DFT results

When Li2ScAg2 [C2/m] is calculated with PBEsol, the average DOS within approximately ±0.2 eV of the Fermi level is 0.450 states/eV per atom.
When Bi<sub>Mo</sub> (site 1 of 2) in molybdenum mononitride (MoN) [P6<sub>3</sub>/mmc, No. 194] (1/16 substitution) is calculated with r²SCAN+SOC (remark: doubtful: it includes the strain energy of another functional's geometry), the substitutional energy is 6.88 eV.
We ran PBEsol on a Ni<sub>3</sub>Au<sub>2</sub>(10-11) slab [R-3m, No. 166] (slab thickness = 7.0 Å) and found that its average nearest-neighbor distance is 2.463 Å, its slab thickness between the outermost nuclei is 6.414 Å and its minimum nearest-neighbour distance is 2.315 Å.
When ZrTiCS [R3m] is calculated with PBE, the a is 3.346 Å, the c-axis length is 17.60 Å, the theoretical density is 5.345 g/cm³, the average nearest-neighbor distance is 2.317 Å and the minimum nearest-neighbour distance is 2.196 Å.